amorphous phase of Nb2O5, reaction Nb-O + CH3OH → Nb-OCH3 + H-O of one molecule with one Nb-O bond, Nb–O site (1.8 Å, chosen for a low product energy), product: attacked Nb bonded to 5 O, leaving O to 2 Nb, angle 142° relative to the bond
functional: r2SCAN+rVV10
remark: a learned potential made the glass; other bonds change too; the attacked bond doesn't fully break
distance of the departing oxygen atom from the attacked niobium atom: 2.12 Å
distance from the molecule-derived O to the attacked Nb site: 2.11 Å
r(O_mol···H_transferred): 3.14 Å
separation between the departing oxygen and the hydrogen being transferred: 0.97 Å

BiSbTe3 [P2/m], Ni_i defect, chemically ordered alloy
functional: DD-RSH-CAM
remark: this charge state isn't settled
shortest Ni–Te bond length, q = +2: 2.83 Å

amorphous SiO2 sandwiched between TiN(001) electrodes with 1.7 additional O atoms/nm², interstitial H (3.2 Å into the electrode from the electrode's outer plane; nearest its centre are H at 0.0 Å, Ti at 1.7 Å and Ti at 1.8 Å) in a stack
functional: PBEsol on r2SCAN geometries
remark: atoms' shifts narrowly missed their lab check; one small model of the interface
defect-induced initial-state Ti 2p CLS of a single atom at 1.7 Å from the centre of the defect: -0.03 eV
defect-induced Ti 2p BE shift without final-state effects (mean of 2 atoms 1.8 Å from the defect center): -0.01 eV
defect-induced initial-state Ti 2p CLS of a single atom at 1.9 Å from the centre of the defect: 0.00 eV
defect-induced N 1s BE shift without final-state effects (mean of 4 atoms 2.0 Å from the defect center): -0.03 eV
defect-induced initial-state N 1s CLS of a single atom at 3.4 Å from the centre of the defect: -0.03 eV
defect-induced N 1s BE shift without final-state effects (mean of 6 atoms 3.5 Å from the defect center): -0.01 eV

gaseous Pt(CH3S)(MeCp)(CH3)2
functional: ωB97X-D3(BJ)
dipole moment μ: 3.30 D

one F atom on free-standing single-layer 1H-WS2 with an opposite-face S divacancy of minimal separation
functional: r2SCAN+rVV10
remark: barely checked against measurements
atomic binding energy at the strongest binding site (free-atom reference, exothermic positive): 4.16 eV
deepest-site energy with respect to half a F2 molecule: -3.31 eV
energy relative to an adatom on the pristine sheet, at its deepest site: -2.84 eV

m-ZrO2, La_Zr-V_O complex, charge +2, spin 1/2, on the O site with 3 Zr at a mean 2.09 Å, about C1 symmetry, nucleus: O with 3 Zr at 2.15 to 2.62 Å and 1 O at 2.43 Å, with the most spin
functional: HSE06
smallest-magnitude principal value of the ¹⁷O hyperfine tensor: 65.8 MHz
¹⁷O A-tensor eigenvalue of intermediate magnitude: 68.6 MHz
principal component of A(¹⁷O) with the largest absolute value: -281 MHz
core correction A1c to the ¹⁷O Fermi-contact hyperfine coupling: 100 MHz

perovskite NaTaO3, (001) film at +2% biaxial strain, space group P1
functional: DD-PBE0 on r2SCAN+rVV10 geometries
remark: not checked against measurements
calculated electronic band gap: 4.3 eV

4H-SiC [P63mc], Mg on Si's site next to vanadium (V, which isn't a vacancy) on Si's site, 4H polytype, charge +1, spin 1, on the hexagonal site of Si and the quasi-cubic site of Si, about Cs symmetry, nucleus: C with 3 Si at 1.84 to 1.86 Å and 1 Mg at 2.13 Å, with the most spin, mean of 2 alike
functional: DD-PBE0 on HSE06 geometries
¹³C Fermi contact term a: 15.1 MHz
dipolar ¹³C hyperfine coupling constant T (A∥ = a_iso + 2T): 19.9 MHz
Voronoi spin population of the atom: 0.419 electrons

gaseous Mn(MeCp)(CO)3, name: tricarbonyl(methylcyclopentadienyl)manganese
functional: binary-encounter-Bethe (BEB) theory on Hartree-Fock orbitals with an ωB97M-V threshold
remark: not checked against measurements; its ionization threshold is unsure
total EI cross section (8 eV): 0.0520 Å²
total EI cross section (10 eV): 0.662 Å²

diamond(111), with one H on each top C atom, after adsorbing 18.3 O per nm², removal of one surface atom as CO(g), in-plane supercell area: 0.88 nm2
functional: RPBE//r2SCAN+rVV10
remark: not checked against measurements; an upper bound
minimum removal energy over the sites sampled, any ligands coming from the surface: 4.68 eV

the second transition state in the aqueous cleavage of the Si-Si bond of SiH-Si at a corner of a ten-atom cage cut from silicon and capped with H, as on a (111) face (a cluster model of silicon) by F⁻ with NH4⁺, 3 further explicit waters, etchant at 1 mol/L, its parts already together, direct path with no adduct; at this point: Si-O forms and H transfer
functional: ωB97M-V/SMD//B3LYP-D4
intrinsic atomic orbital (IAO) charge on the Si center: 0.75 e
partial charge on the leaving silicon from intrinsic atomic orbital analysis: -0.10 e
WBI(Si–O, forming): 0.34

alpha-quartz GeO2, Si_Ge-Si_Ge complex, charge 0, C1 symmetry, local vibrational mode: the highest of 16
functional: r2SCAN
remark: its lab check passed, but had no case like this
Δω_harm (²⁸Si → ³⁰Si, both defect Si atoms): -6.1 cm^-1
Δω_harm (¹⁶O → ¹⁸O at an O site 1.62 Å from the defect Si): -43.3 cm^-1

Ga2O3 (amorphous), Ga atom (bonded to 5 O; 2.88 Å from the defect) at interstitial H (charge -1; as H on metal; nearest metals Ga at 1.6 Å, Ga at 1.9 Å, Ga at 2.9 Å, Ga at 3.0 Å and Ga at 3.4 Å)
functional: HSE06 on r2SCAN geometries
remark: such values missed their lab check; a learned potential made the glass; usually not the lowest form at this charge; includes a lasting rearrangement of the glass
⁷¹Ga quadrupolar coupling constant C_Q: -10.2 MHz

non-crystalline In-Ga oxide of metal composition In:Ga = 1:1, O atom (bonded to 2 In and 1 Ga; 2.20 Å from the defect) at an O vacancy holding one H (charge -1; as H on metal; the missing O was bonded to 1 In and 2 Ga; nearest metals Ga at 2.0 Å, Ga at 2.2 Å, In at 2.3 Å, In at 2.8 Å and In at 3.5 Å)
functional: HSE06 on r2SCAN geometries
remark: such values missed their lab check; a learned potential made the glass; metals trap two of the electrons, and in HSE06 such forms are almost never as stable as charge +1; includes a lasting rearrangement of the glass
¹⁷O quadrupolar coupling constant C_Q: 4.83 MHz

non-crystalline Ga-Zn oxide of metal composition Ga:Zn = 1:5, Zn atom (bonded to 5 O at 1.99 to 2.23 Å), melt-quench model no. 6, without defects
functional: LAK on r2SCAN geometries
remark: such values missed their lab check; a learned potential made the glass
⁶⁷Zn NMR quadrupolar coupling parameter C_Q: -11.9 MHz

wet-etch step in which aqueous OH⁻ and N(CH3)4⁺ together break the Si-Ge bond of the SiGe model Si(GeH3)3-GeH3, 3 extra explicit H2O, [preassociated etchant] = 1 M, associative mechanism
functional: ωB97M-V/SMD//B3LYP-D4
remark: this method missed its lab check; the change with temperature is unreliable; ωB97M-V's barriers for Ge and SiGe are far above those from measured etch rates
Gibbs free energy of activation ΔG‡ at 80 °C for the greatest climb from the reactants or any previously reached minimum: 54.7 kJ/mol
log₁₀(k_TST/s⁻¹) per bond (80 °C, [preassociated etchant] = 1 M): 4.8